Crystal & System & Theory & Remark & Arrhenius parameter E$_a$ of molecular desorption at 250 °C [eV] & log10 of the molecular desorption rate constant in s⁻¹ at 150 °C & log10 of the molecular desorption rate constant in s⁻¹ at 250 °C & log10 of the molecular desorption rate constant in s⁻¹ at 350 °C \\
\hline
OH-terminated amorphous SiO$_2$ (4.1 OH nm⁻²) & methoxo(methyl)bis(methylcyclopentadienyl)hafnium adsorbed on a full inhibitor layer of acetic acid (bound by AcOH + OH* → C2H3O2* + H2O; 3.4 per nm²), less one molecule per cell,, 1.45 nm² cell & transition-state theory on ωB97M-V//r2SCAN+rVV10 & not checked against measurements; one patch of a glass that a learned potential made; the slab has a lower form; with estimated vibrations & 1.04 & 6.4 & 8.8 & 10.3 \\